DFT results

## (110)-oriented tungsten with 4.7 × 10¹⁴ fluorine atoms/cm² added to its bare surface, recoil ejection of F from the surface, kick along the outward normal to the F atom, which has 2 F-W bonds to the surface and is outermost, 0.85 nm² cell at 0 K
r2SCAN results
mean length of its F-W bonds to the surface (before the kick): 2.12 Å
initial Bader charge of the F recoil atom: -0.68 e
avg. Bader charge (bonded W neighbors, pre-kick): 0.29 e